| compound | system | functional | remark | Bader charge on the reacting O atom in the transition state [e] | Bader charge on the reacting Si atom in the transition state [e] |
|---|---|---|---|---|---|
| OH-covered a-SiO2 with 4.1 OH sites per nm² | reaction O-H* + SiH2(NHtBu)2 → O-SiH(NHtBu)2* + H2 (first ligand exchange), 1.45 nm² supercell | r²SCAN+rVV10 | one patch of a glass that a learned potential made; charges from the smooth valence density | -1.54 | 2.96 |